Simulation summary

polar Pca2₁ ZrO₂ with cation-site Nb and anion-site N fractions of 12.5% and 6.25% respectively, zero external stress, one Zr₂₈Nb₄O₆₀N₄ SQS supercell, one domain, index 1 for the long axis and 3 for the polar axis, pointing along P relative to fluorite by LDA (remark: not checked against measurements) => 33 component of the piezoelectric stress tensor e -1.58 C/m², 31 component of the piezoelectric stress tensor e -1.42 C/m², 32 component of the piezoelectric stress tensor e -1.77 C/m², 15 component of the piezoelectric stress tensor e -0.29 C/m², 24 component of the piezoelectric stress tensor e 0.84 C/m²
monoclinic P21/c HfO₂ with 6.25% cation-site Y doping and 1.56% of O sites vacant for charge compensation, in-plane lattice fixed to the polar phase's (001) plane at -1% biaxial strain, most stable orientation of this phase, one Hf₃₀Y₂O₆₃ special quasirandom structure by GGA-PBEsol (remark: not checked against measurements) => theoretical electronic band gap (counting any defect levels) 3.61 eV
free pair of neutral chromium and lead atoms, head-on approach along the lowest potential curve found, at the stated c.m. energy by scalar-relativistic MP2 (remark: not checked against measurements; lacks spin-orbit coupling, which matters here) => minimum approach distance at an energy of 1 eV 2.114 Å, minimum approach distance at an energy of 3 eV 1.961 Å, minimum approach distance at an energy of 10 eV 1.714 Å, minimum approach distance at an energy of 30 eV 1.456 Å, minimum approach distance at an energy of 100 eV 1.158 Å
wurtzite Ga₀.₇₅Sc₀.₂₅N alloyed with Al at 25% of the cation sites, stress-free, single Ga₂₄Sc₁₂Al₁₂N₄₈ special quasirandom structure, lowest-barrier path found without constraints for polarization reversal in 48 formula units by GGA-PBEsol (remark: not checked against measurements) => ferroelectric switching barrier 79.2 meV per formula unit
zinc-blende AlP (space group F-43m), silicon incorporated on the phosphorus sublattice by DD-RSH-CAM (remark: this method missed its lab check) => max. stable charge state q 1 e, lowest stable defect charge state -1 e
clean molybdenum (110) surface, reaction Mo(PhEt)2 → C16H19Mo* + H* (by C-H scission; Mo(PhEt)2 = bis(ethylbenzene)molybdenum) at a full inhibitor layer of bis(dimethylamino)dimethylsilane (bound by SiMe2(NMe2)2 → SiC6H17N2* + ½ H2; 2.0 per nm²), 1.54 nm² surface unit cell by rev-vdW-DF2//r²SCAN+rVV10 (remark: not checked against measurements; a structure isn't fully relaxed; the inhibitors move aside, over an unknown barrier) => E_TS − E(separated reactants) 0.79 eV, transition-state destabilization by the inhibitor (positive if raised), inhibited minus uninhibited surface at their respective best sites 3.88 eV, ΔE_r for forming the adsorbed products from the non-interacting reactants -0.23 eV
adsorbate-free Si(100) with buckled Si-Si dimers in a p(2×2) arrangement, Cl atom (bonded to Si of the surface; one of 2 alike) of reacted Cl2 (split into 2 × Cl (on Si)), adsorbed at a surface density of 0.85 × 10¹⁴ per cm² by r²SCAN ΔSCF on r²SCAN+rVV10 geometries (remark: other products may be lower) => E_B(Cl 2p3/2) (adsorbate-free surface E_vac = 0, calibrated to one experimental line) 203.97 eV
TaSi2 (space group P6422), (11-20) surface, outer planes as cut: TaSi2/Si2/Ta2/Si2 at depths of 0.0/1.1/1.2/1.3 Å by optB88-vdW//rev-vdW-DF2 (remark: not checked against measurements) => work function Φ 4.49 eV; vs experiment: TaSi2 (P6222): work function 4.71 eV (298 K)
polar orthorhombic (Pca21) ZrO2 with Ti on 12.5% of the cation sites, stress-free, one quasi-random Zr28Ti4O64 cell, uniform polarization reversal with the polar and spacer layers swapping roles by r²SCAN+rVV10 (remark: not checked against measurements) => ΔE(reversed − initial), same dopant site occupancy -0.7 meV per formula unit, ferroelectric polarization P_s along c, half of the total reversal 2P_s 49.8 μC/cm²
gas-phase dissociative ionization e⁻ + GeH2MeCl → GeHMeCl⁺ + H + 2 e⁻ by PBE0-D3(BJ)//ωB97X-D3(BJ) (remark: not checked against measurements) => reaction threshold energy from thermochemistry at 0 K 10.80 eV
a-InGaZnO₄ at a low density of 5.24 g/cm³, O atom (bonded to 1 In, 1 Ga and 2 Zn; 3.28 Å from the defect) at an O vacancy (charge 0; the missing O was bonded to 1 Ga and 2 Zn; nearest metals Ga at 1.4 Å, Zn at 1.6 Å, Zn at 2.4 Å, Zn at 3.2 Å and In at 3.5 Å) by r²SCAN (remark: not checked against measurements; a learned potential made the glass; with the core hole its sign may differ) => initial-state oxygen 1s core-electron binding energy minus its mean value in the film without defects 0.18 eV, ΔE_B(O 1s, initial state) with respect to the same site in the defect-free cell -0.33 eV
(H₂)_i in amorphous In–Ga–Zn–O (In:Ga:Zn = 1:3:2), mean over near-void sites by HISS + transition-state theory with r²SCAN prefactors (remark: a learned potential made the glass; not checked against measurements) => log10 of the lowest-barrier hop rate per second, H₂ → H on metal + hydroxyl, charge 0, 100 °C 0.5, log10 of the lowest-barrier hop rate per second, H₂ → H on metal + hydroxyl, charge 0, 250 °C 3.8, log10 of the lowest-barrier hop rate per second, H₂ → H on metal + hydroxyl, charge 0, 400 °C 5.6
Si0.5Ge0.5(100)-(2×1), with one F on each dimer atom, etch step H(g) → H (on its neighbour Si), with the surface's Ge-Si parted (the first reaction of H• near the Ge-Si dimer bond of (*Si)2(*SiF)GeF), at a site where one Si atom starts bonded to F at 1.59, Ge at 2.38, Ge at 2.39, Ge at 2.46 Å, 1.22 nm² cell by r²SCAN+rVV10 (remark: not checked against measurements; its electronic state is in doubt; one random arrangement of the alloy) => product energy with respect to the separated reactants -1.33 eV
free pair of neutral fluorine and bismuth atoms, pair energy minus the sum of the isolated-atom energies, lowest state found by scalar-relativistic CCSD(T) (remark: not checked against measurements; lacks spin-orbit coupling, which matters here) => E_int at R = 1.5 Å 3.481 eV, E_int at R = 1.6 Å 0.014 eV, E_int at R = 1.8 Å -3.124 eV
anatase TiO₂ (space group I4₁/amd), silver incorporated on the titanium sublattice by DD-RSH-CAM => zero-phonon line for electron capture in charge state -1 2.38 eV, structural relaxation energy after a defect of charge -1 captures an electron 1.02 eV, mean phonon energy ħω for electron capture at q = -1 78 meV, lower bound on the Huang–Rhys factor S for electron capture in charge state -1 13.1, classical CC-diagram barrier to nonradiative electron trapping by a defect of charge -1 0.45 eV, photoluminescence peak energy for radiative recombination of a conduction-band electron with the defect in charge state -1 1.36 eV
bare, unpassivated (110) NiAl, surface Al atom (bonded to 6 Ni and 2 Al, and to Cl of the adsorbate; 0.2 Å above the adsorbate-free surface's top heavy atom; one of 2 alike) beside intact adsorbed AlCl3, adsorbed at a surface density of 1.08 × 10¹⁴ per cm² by RPBE ΔSCF on r²SCAN+rVV10 geometries (remark: its lab check passed, but had no case like this) => aluminum 2p3/2 core-electron binding energy shift (ΔCEBE) from the same level in the substrate 0.44 eV